Calculated properties

We ran r2SCAN on vanadium substituting for zirconium in ordered Zr3In0.5Al0.5 (Pm-3, No. 200) (1-in-24 replacement) (remark: doubtful: the cells may be in different spin or electronic states, so their differences needn't come from the stated change) and found that its near-Fermi-level density of states (DOS, window half-width ≈ 0.4 eV) is 1.051 states/eV per atom.

When beryllium substituting for cobalt (Be(Co)) in L12 TaCo3 (Pm-3m, No. 221) (4.17% Be-doped) is calculated with vdW-DF-cx, the near-Fermi-level density of states (DOS, window half-width ≈ 0.4 eV) is 1.020 states/eV per atom.

When a neutral palladium-site vacancy (V(Pd)) (site 2 of 5) in Hf1 Mn1 Pd14 (P4/mmm, No. 123) (vs. pure elements, 32 atoms/cell) is calculated with r2SCAN (remark: doubtful: it includes the strain energy of another functional's geometry), the E_f is 0.99 eV.

When selenium substituting for arsenic (Se(As)) in As2 Ca1 Mn2 (P-3m1, No. 164) (1-in-12 replacement) is calculated with r2SCAN (remark: doubtful: the smearing may have much effect on the result), the net spin magnetic moment per cell is 0.130 Bohr magnetons.